GaN, Mn–H complex (Mn_Ga–Hᵢ), charge +1, spin 2, about Cs symmetry, nucleus: N with 4 Ga at 1.98 to 2.02 Å and 1 Mn at 2.43 Å, 2.43 Å from the atom with the most spin by r²SCAN on HSE06 geometries -> ¹⁴N nuclear quadrupole coupling constant 0.41 MHz, site spin magnetisation (Voronoi-cell integration) 0.076 electrons